Calculated properties

We ran rev-vdW-DF2 on the elementary reaction AlH2(Cp)* → AlH(Cp)* + H* at the Al/Ru-terminated (110) face of RuAl (remark: this method missed its lab check; an adsorbate's ring lies on the surface, and has nearly left its metal; the top lies below the separated reactants or products) and found that its activation barrier relative to the adsorbed reactant is 0.03 eV.

When dissolved Nb in ZrC (Fm-3m) (rich limits set by the pure elements or spontaneous vacancies, ignoring other compounds) is calculated with optB86b-vdW on r2SCAN geometries (remark: not checked against measurements), the activation energy for interstitial diffusion at equilibrium under Zr-rich conditions, referenced to the most stable site is 10.17 eV and the activation energy for interstitial diffusion at equilibrium under C-rich conditions, referenced to the most stable site is 11.36 eV.

We ran r2SCAN+rVV10 on a short-circuited TiC(001)/PbZr₀.₅Ti₀.₅O₃(001)/TiC(001) heterostructure with PbZr₀.₅Ti₀.₅O₃ in the tetragonal P4mm phase (16 cation planes thick, ending in (Zr,Ti)O2 below and PbO above, ordered alloy, rock-salt TiC strained to fit the film, abrupt single-domain model, polarized toward the top interface, planes counted from the interface that the polarization points away from) (remark: not checked against measurements; the electrode is strained by up to 7.7%) and found that its average cation Bader charge in cation layer 7 is 2.46 e, its average cation Bader charge in cation layer 8 is 1.40 e, its average cation Bader charge in cation layer 9 is 2.46 e, its average cation Bader charge in cation layer 10 is 1.40 e, its average cation Bader charge in cation layer 11 is 2.46 e and its average cation Bader charge in cation layer 12 is 1.40 e.

When a Ga atom (bonded to 4 O; 2.95 Å from the defect) at an O vacancy holding two H (charge +2; as one H on metal and a hydroxyl; the missing O was bonded to 3 Ga; nearest metals Ga at 1.8 Å, Ga at 2.3 Å, Ga at 2.7 Å, Ga at 3.0 Å and Ga at 3.0 Å) in amorphous In-Ga oxide (In:Ga = 1:2) is calculated with HSE06 on r2SCAN geometries (remark: such values missed their lab check; a learned potential made the glass), the C_Q(⁷¹Ga) is 23.2 MHz.